Simulation summary

When Cl substituting for Se (4-fold site) in Ti3Se4 (P63/m) (1 in 16) is calculated with DFT-LDA, the density of states within about 0.4 eV of the Fermi level is 0.638 states/eV per atom. When Cu substituting for Hg (site 3 of 3) in Hg3Zn3SeTe5 (Pm) (1 in 6) is calculated with DFT (PBEsol), the substitution energy is 0.41 eV. We ran MS-B86bl on InAg2Mg (1 1 0) (Fm-3m, No. 225) (9.4 Å film) and found that its work function is 4.10 eV. When Rb2PoCl6 (1 0 1) (I4/m, No. 87) (17.9 Å film) is calculated with BEEF-vdW (remark: doubtful: it includes the strain energy of another functional's geometry), the surface energy is 0.13 J/m². When In5Pt (I4/mcm, No. 140) is calculated with optPBE-vdW (remark: doubtful), the density of states within about 0.4 eV of the Fermi level is 0.275 states/eV per atom. We ran DFT (PBEsol) on a neutral platinum-site vacancy (V_Pt) in Pt2Ta5Ti (P-4m2, No. 115) (32-atom cell) and found that its density of states within about 0.4 eV of the Fermi level is 0.820 states/eV per atom. We ran HSE06 hybrid DFT on a cesium-for-potassium substitution (Cs_K) in ordered Rb0.5K0.5MgH3 (P4/mmm, No. 123) (1 in 4) (remark: doubtful: it includes the strain energy of another functional's geometry) and found that its substitution energy is 0.49 eV. We ran r2SCAN meta-GGA on Ca substituting for Y (next to 4 Au and 4 Ga) in Y3Au2Ga (P4/mmm) (1 in 12) and found that its lattice constant a is 3.582 Å, its lattice constant c is 10.78 Å, its mean distance from the doped site to its 8 nearest neighbours is 3.149 Å and its change in volume per atom is 0.275 %. We ran MACE-MPA-0+D3(BJ) (machine-learned potential) on Bi substituting for Si in InSiTe3 (P-31m) (1 in 6) and found that its substitution energy is 0.93 eV. We ran HSE06 hybrid DFT on Ti2TaSiC4 (11-20) (P3m1, No. 156) (6.5 Å film) and found that its computed band gap is 0.00 eV. When neutral interstitial carbon (C_i) in AgYMg2 (F-43m, No. 216) (32-atom cell) is calculated with DFT-LDA, the density of states within about 0.4 eV of the Fermi level is 0.514 states/eV per atom. When AgPd8ZnZr2 (Cm, No. 8) (close pair) is calculated with DFT (PBEsol), the density of states within about 0.4 eV of the Fermi level is 0.262 states/eV per atom.